DFT results

At the r2SCAN level, FePd8Au3 [P-1] shows a states at the Fermi level per eV per atom of its element (Fe 3d) of 0.51, a states at the Fermi level per eV per atom of its element (Pd 4d) of 0.58 and a states at the Fermi level per eV per atom of its element (Au 5d) of 0.17.

At the r2SCAN level, Cr3Mn2Ga2 [R-3m] shows a states at the Fermi level per eV per atom of its element (Cr 3d) of 0.48, a states at the Fermi level per eV per atom of its element (Mn 3d) of 0.36, a states at the Fermi level per eV per atom of its element (Ga 4s) of 0.070 and a states at the Fermi level per eV per atom of its element (Ga 4p) of 0.23.

According to r2SCAN, LaNiAgGa2 [P4/nmm, tetragonal] has a states at the Fermi level per eV per atom of its element (La 5d) of 0.88, a states at the Fermi level per eV per atom of its element (La 4f) of 0.080, a states at the Fermi level per eV per atom of its element (Ni 3d) of 0.47, a states at the Fermi level per eV per atom of its element (Ag 4d) of 0.082, a states at the Fermi level per eV per atom of its element (Ga 4s) of 0.028 and a states at the Fermi level per eV per atom of its element (Ga 4p) of 0.66.

At the r2SCAN+rVV10 level, K4InNp3Se8 [R-3m, rhombohedral] shows a states at the Fermi level per eV per atom of its element (In 5s) of 0.036, a states at the Fermi level per eV per atom of its element (In 5p) of 0.003, a states at the Fermi level per eV per atom of its element (Np 6d) of 0.015, a states at the Fermi level per eV per atom of its element (Np 5f) of 0.45 and a states at the Fermi level per eV per atom of its element (Se 4p) of 0.035.